First-principles data

- Heusler MnNi₂Sb (Fm3̄m, cubic), (110)-oriented surface, film thickness 4.2 Å: LDA density of states within about 0.2 eV of the Fermi level 0.847 states/eV per atom, spin polarisation near the Fermi level -12.39 %, largest spin moment on one atom 3.504 μB
- CoCuAl (F4̄3m, cubic), (110)-oriented surface, film thickness 3.9 Å: PBEsol density of states within about 0.2 eV of the Fermi level 1.039 states/eV per atom
- Pd: PBEsol density of states within about 0.2 eV of the Fermi level 2.138 states/eV per atom, mean Fermi velocity 2.963 10⁵ m/s
- Fe₂Co₅, (100)-oriented film, slab thickness ca. 8 Å, Miller indices {310} in the underlying cubic lattice, Ru substitution at the outermost Fe positions: PW91 density of states within about 0.2 eV of the Fermi level 1.446 states/eV per atom, spin polarisation near the Fermi level -39.68 %, largest spin moment on one atom 2.570 μB